Simulation summary

In4AlBi2Sb3 (space group P1)
functional: DFT (r2SCAN)
energy relative to the composition-weighted average of In$_{4}$AlSb$_{5}$ and In$_{4}$AlBi$_{5}$ in their I$\bar{4}$ forms: 2.114 meV atom⁻¹